{"compound": "m-ZrO₂(-111) with 4.5 bridging OH nm⁻², after Br substitution of 0.8 OH nm⁻²", "system": "1.33 nm² slab cell", "method": "RPBE//r²SCAN+rVV10", "ΔE_vac vs. the unmodified surface (referenced to the potential deep in the slab) [eV]": 0.39}
{"compound": "InGaZnO₄ in the amorphous phase", "system": "O atom (of a hydroxyl; neighbours Ga at 2.09 Å (which has 5 O), In at 2.11 Å (5 O), Zn at 2.23 Å (5 O); H at 0.991 Å; 0.99 Å from the defect) at interstitial H (charge +1; as a hydroxyl; nearest metals In at 2.5 Å, Ga at 2.6 Å, Ga at 2.7 Å, Zn at 2.7 Å and In at 3.0 Å)", "method": "r²SCAN with half a core hole", "remark": "such values missed their lab check; a learned potential made the glass", "O K-edge XANES onset shift (same atom, with defect minus without) [eV]": 1.85, "O K-edge absorption centroid shift relative to the same atom without the defect [eV]": 1.28}
{"compound": "monoclinic (P21/c) Hf0.5Zr0.5O2 with Ce on 6.25% of the cation sites", "system": "clamped to the polar phase's (111) plane at -1% biaxial strain, in its own lowest orientation, one quasi-random Hf15Zr15Ce2O64 cell", "method": "r²SCAN+rVV10", "remark": "not checked against measurements; the monoclinic phase is strongly distorted", "calculated E_gap (counting any defect levels) [eV]": 2.53}
{"compound": "one Mg atom replacing one Si atom 2.7 Å under the Si-terminated (011) face of IrSi", "system": "axis convention b < a < c", "method": "rev-vdW-DF2", "Mg height above the topmost atoms of the clean surface [Å]": -2.47, "deviation of the magnesium atom from the regular lattice position [Å]": 0.24, "Mg–Ir nearest-neighbour distance [Å]": 2.53, "Mg–Si nearest-neighbour distance [Å]": 2.84, "net Bader charge of Mg [e]": 1.51, "max. host atom displacement [Å]": 0.39}
{"compound": "clean TiN(100) surface", "system": "reaction [C5H7O2]* + Ru(EtCp)2 → EtCp* + [C5H7O2]Ru(EtCp)* (Ru(EtCp)2 = bis(ethylcyclopentadienyl)ruthenium) at a full inhibitor layer of acetylacetone (enol) (bound by Hacac → C5H7O2* + ½ H2; 3.4 per nm²), in-plane cell area 1.78 nm²", "method": "r²SCAN+rVV10", "remark": "not checked against measurements; a structure isn't fully relaxed; a surface atom is drawn up, over an unknown barrier; from a constrained structure, not a true saddle; its electronic state is in doubt", "energy of the transition state with respect to the separated reactants [eV]": 7.30, "activation barrier from the adsorbed state [eV]": 7.91}
{"compound": "α-Al₂O₃ (surface orientation (0001), no adsorbates)", "system": "ordered monolayer of the thiol C11H25NS (R-SH → RS* + H*, R = 11-aminoundecyl, H* on a surface anion), surface density 5.11 molecules per nm², 1 in each cell", "method": "optB88-vdW on rev-vdW-DF2 geometries", "remark": "this kind of calculation missed its lab check; such changes were mostly too negative", "work function shift ΔΦ on coating (vacuum-level step, excluding band bending) [eV]": 0.16}
{"compound": "V₃Ga₂N", "space_group": "P4₁32", "system": "r2SCAN-optimized geometry", "method": "DFT-PBEsol", "remark": "a lower, magnetic state may exist", "G/A (ballistic) across (001) [×10¹⁵ S/m²]": 0.195, "G/A (ballistic) across (110) [×10¹⁵ S/m²]": 0.199, "G/A (ballistic) across (111) [×10¹⁵ S/m²]": 0.201}
{"compound": "Al/1H-NbS₂ free-standing monolayer with one S2 double vacancy, both S atoms of a column removed (one Al atom)", "system": "at its adsorption site", "method": "rev-vdW-DF2", "net Bader charge of Al [e]": 1.06, "Hirshfeld moment on Al [μB]": 0.00, "spin moment of the whole cell (N↑ − N↓) [μB]": 0, "minimum Al–S distance [Å]": 2.30, "minimum Al–Nb distance [Å]": 2.69}
{"compound": "Ru(0001) (clean surface)", "system": "reaction [C6H17N2Si]* + Ru(dmbd)(CO)3 → [C6H17N2Si]Ru(dmbd)(CO)2* + CO (Ru(dmbd)(CO)3 = tricarbonyl(2,3-dimethylbutadiene)ruthenium) at a full inhibitor layer of bis(dimethylamino)dimethylsilane (bound by SiMe2(NMe2)2 → SiC6H17N2* + ½ H2; 1.9 per nm²), 10 Pa gas pressure, 1.57 nm² cell", "method": "transition-state theory on r²SCAN+rVV10", "remark": "not checked against measurements; an unconfirmed saddle; with estimated vibrations", "log10 of the net rate per site in s⁻¹ at 150 °C, ignoring competing reactions": -15.9, "log10 of the net rate per site in s⁻¹ at 250 °C, ignoring competing reactions": -13.4, "log10 of the net rate per site in s⁻¹ at 350 °C, ignoring competing reactions": -11.7}
{"compound": "substitutional O at a top-layer Al site of the Al/Ir-terminated IrAl(110) surface", "system": "oxygen relaxes away from the ideal site", "method": "RPBE on rescaled rev-vdW-DF2 geometries", "remark": "the same calculation in rev-vdW-DF2 missed its lab check on pure metals", "substitution energy ΔE_sub (O reservoir: H₂O gas minus H₂, Al reservoir: solid Al) [eV]": 3.56}
{"compound": "bare Mo(110)", "system": "reaction MoO2Cl2 → MoO2Cl* + Cl* at a full inhibitor layer of 3-hexyne (bound by hexyne → C6H9* + ½ H2; 3.3 per nm²), less one molecule per cell,, 1.54 nm² cell, gas at 10 Pa", "method": "transition-state theory on rev-vdW-DF2//r²SCAN+rVV10", "remark": "not checked against measurements; an unconfirmed saddle; other bonds change too; with estimated vibrations", "log k_b (base 10, backward reaction, s⁻¹) at 400 °C": 8.8}
{"compound": "adsorbate-free Pt(111)", "system": "one impact of a neutral 6.8 eV Xe atom, configuration of maximum force on the projectile, approach at 30° from perpendicular, extrapolated incoming path passing two first-layer Pt atoms at 1.24 and 1.32 Å, target temperature 0 K", "method": "DFT-r2SCAN", "remark": "not checked against measurements; one trajectory, not a mean", "E_pot relative to the resting slab plus the isolated projectile [eV]": 3.24}
{"compound": "clean RuAl(110) surface", "system": "N atom (bonded to 2 C and Si) of intact adsorbed SiH3(NiPr2), 1.00 nm⁻² coverage", "method": "r²SCAN+rVV10", "remark": "at best metastable, as a reacted form is lower", "minimum bond distance r_min(N–C) [Å]": 1.45, "length of the longest nitrogen–carbon bond [Å]": 1.47, "nitrogen–silicon bond length [Å]": 1.73, "z − z(top heavy atom of the adsorbate-free surface) [Å]": 3.5}
{"compound": "4-atom gold cluster on an unsupported MoS₂ monolayer with one out of 16 upper-layer S atoms missing", "system": "lowest-energy geometry found, no chemical reaction with the support", "method": "rev-vdW-DF2", "remark": "the same calculation in r2SCAN+rVV10 missed its lab check; each separated part has a vacancy of its own", "average adatom–adatom binding energy per atom of the cluster, isolated-adatom reference (positive = attractive) [eV]": -0.43, "detachment energy of one atom to an isolated adatom [eV]": -0.57, "energy to split into supported clusters of 2 and 2 atoms [eV]": -0.71}
{"compound": "gas-phase dissociation SiCpCl2 → SiCpCl + Cl", "method": "r²SCAN-D4//ωB97X-D3(BJ)", "remark": "not checked against measurements", "D_0 [eV]": 2.76}
{"compound": "Ir", "space_group": "Fm-3m", "system": "(111) cleavage with H occupying interstitial sites on the fracture plane, H coverage 3.91 atoms nm⁻² or 1 per 4 primitive 1×1 cells, no net cell charge, cleavage through a 2.22 Å interlayer gap, H on the relaxed free surface after separation", "method": "DFT-r2SCAN", "H Bader charge [e]": -0.06, "minimum H-Ir distance [Å]": 1.585, "vertical position of H with respect to the outermost host atom (positive outward) [Å]": 1.58}
{"compound": "β-Si₃N₄", "system": "antimony at the nitrogen position, charge -1, spin 1/2, on the N site with 3 Si at a mean 1.74 Å, about Cs symmetry, nucleus: N with 3 Si at 1.73 to 1.77 Å, 3.09 Å from the atom with the most spin", "method": "DFT-HSE06", "remark": "this charge is never the stable one", "isotropic part of the nitrogen-14 hyperfine tensor [MHz]": 25.8, "¹⁴N dipolar HFCC A_dip (A∥ = A_iso + 2A_dip) [MHz]": 1.78, "e²Qq/h (¹⁴N) [MHz]": -2.27, "electric field gradient asymmetry parameter": 0.11, "atomic spin population (Voronoi partitioning) [electrons]": 0.057, "spin-up minus spin-down s occupation in the atom's PAW sphere [electrons]": 0.008}
{"compound": "amorphous In-Ga mixed oxide with a molar In-to-Ga ratio of 1:5", "system": "O atom (bonded to 1 In and 2 Ga at 1.92 to 2.09 Å), undefected host, quenched structure no. 1", "method": "r²SCAN with semicore states", "remark": "such values missed their lab check; a learned potential made the glass", "oxygen-17 quadrupolar coupling C_Q [MHz]": 5.05}
{"compound": "adsorbed F on the H-saturated Ge(110) surface, one H per surface Ge atom", "system": "coverage 0.74 per nm², reacted: HF (with H from the surface, unbound)", "method": "r²SCAN+rVV10", "remark": "not checked against measurements; other products may be lower", "reactive chemisorption energy, gas-phase reference (negative = exothermic) [eV]": -3.05}
{"compound": "electron-attachment-induced fragmentation of vapor-phase CF₃CH₂CHF₂ into CHF₂CH₂CF₂⁻ and neutral F", "system": "parent molecule: 1,1,1,3,3-pentafluoropropane", "method": "ωB97M-V//ωB97X-D3(BJ)", "remark": "not checked against measurements", "thermodynamic threshold (T = 0 K) [eV]": 4.11}
{"compound": "near-interface Ga vacancy with 2 added H in an amorphous HfO₂/amorphous InGa₃Zn₂O₈ stack", "system": "3.0 Å from interface 1 on the amorphous InGa₃Zn₂O₈ side", "method": "DFT-HSE06", "remark": "one site in one model; includes a wider rearrangement of the stack; the passivant doesn't stay bonded at the defect; an unsure charge correction; not checked against measurements", "passivation reaction energy referenced to H₂ molecules, with the Fermi level at mid-gap of amorphous InGa₃Zn₂O₈ (negative = exothermic) [eV]": -4.34}
{"compound": "added Be atom in a-Si₃N₄", "system": "defect charge +2, E_F at mid-gap, mean over cells (lowest-energy site in each)", "method": "DD-PBE0 on r²SCAN geometries", "remark": "not checked against measurements; a learned potential made the glass; the guest binds to a flaw of the glass in some cells", "solution energy (atomic Be reference) [eV]": -4.26}
{"compound": "B₄C", "space_group": "Cm", "system": "sodium in an interstitial position", "method": "DD-RSH-CAM", "minimum Na–C interatomic distance in charge state +1 [Å]": 1.91}
{"compound": "amorphous HfO2 with 6.7 OH per nm²", "system": "reaction Hf(NMe2)4 → HfC8H24N4(H)* (in which the surface's O-H bond parts, with what it took from the surface in brackets; Hf(NMe2)4 = tetrakis(dimethylamido)hafnium) at a full inhibitor layer of acetylacetone (enol) (bound by Hacac + OH* → C5H7O2* + H2O; 3.3 per nm²), 1.19 nm² cell, gas at 10 Pa", "method": "transition-state theory on r²SCAN+rVV10", "remark": "not checked against measurements; one patch of a glass that a learned potential made; with estimated vibrations", "Arrhenius activation energy for reaction from the adsorbed state (250 °C) [eV]": 0.93, "log10 of the frequency factor for reaction of the adsorbed molecule in s⁻¹ at 250 °C": 8.7, "log10 of the forward rate constant from the adsorbed state (s⁻¹) at 250 °C": -0.2, "log k_b (base 10, backward reaction, s⁻¹) at 250 °C": 8.2, "log10 of the site-normalised forward rate (s⁻¹) at 250 °C, reverse step neglected": -9.2}
{"compound": "amorphous SiO2 of ordinary density, built by bond switching", "system": "reaction Si-O + H2O → Si-OH + H-O of one molecule with one Si-O bond, at one 1.6 Å bond picked as typical, with the attacked Si bonded to 4 O, and the leaving O to 2 Si at an angle of 156° to the bond", "method": "r²SCAN+rVV10", "remark": "not checked against measurements; the glass is a bond-switching model", "E(pre-reaction complex) − E(empty glass) − E(free molecule) [eV]": -0.55}
{"compound": "isolated Au adatom on a free-standing β-As monolayer", "method": "rev-vdW-DF2", "most stable charge state for E_F at midgap [e]": 0.00}
{"compound": "CCHCC adsorbate on Rh(211)", "method": "r²SCAN+rVV10//rev-vdW-DF2", "remark": "the same calculation in rev-vdW-DF2 missed its lab check; the slab's lower magnetic state isn't used", "energy of formation from CH₄(g) and H₂(g) [eV]": 5.26}
{"compound": "conversion of NH₂OH and Si(NH₂)(NHSiH₃)₃ to NH₃ and Si(ONH₂)(NHSiH₃)₃ in an aqueous medium", "system": "solutes in molecular (undissociated) form, 1 M in pure water, implicit solvation only", "method": "ωB97M-V/SMD//B3LYP-D4", "remark": "checked against only a few measurements", "change in Gibbs energy on reaction at 25 °C [kJ mol⁻¹]": -39.7, "ΔE_rxn (electronic) [kJ mol⁻¹]": -43.1}
{"compound": "splitting of a free MoHF₃ molecule into neutral MoHF₂ and F fragments", "method": "ωB97M-V//ωB97X-D3(BJ)", "remark": "not checked against measurements", "D_0 [eV]": 5.18}
{"compound": "bixbyite In₂O₃", "space_group": "Ia-3", "system": "interstitial oxygen, M_tot = 0 μ_B at q = +2, M_tot = 1 μ_B at q = +1, metastable state at q = +2", "method": "HISS", "remark": "a lower electronic state was found; one vibration describes it poorly; from an extrapolated curve; such barriers missed their lab check, and real ones can be far lower", "Marcus barrier for electron capture in charge state +2 [eV]": 0.08}
{"compound": "reaction RuH2(PF3)4(g) + 18 Al(CH3CH(CH2)CH3)3(g) → RuAl6(s) + 12 Al(CH3CH(CH2)CH3)2F(g) + 8 CH3CH(CH3)CH3(g) + 22 CH3C(CH2)CH3(g) + 2 H2(g) + 4 PH3(g)", "method": "CCSD(T) with measured sublimation enthalpies and rev-vdW-DF2's formation energy of the solid", "reaction enthalpy ΔH at T = 298 K [eV]": -2.80}
{"compound": "a-HfO₂ on a-InGaZnO₄", "system": "In atom (bonded to 5 O at 2.08 to 2.18 Å; 2.6 Å from the defect's centre; 4.5 Å into the amorphous InGaZnO4 from the interface) at an O vacancy (charge 0; 5.2 Å into the amorphous InGaZnO4 from the interface) in a stack", "method": "HSE06 ΔSCF", "remark": "atoms' shifts narrowly missed their lab check; one small model of the interface", "In 3d core-level shift relative to the same atom in the defect-free structure [eV]": 0.25}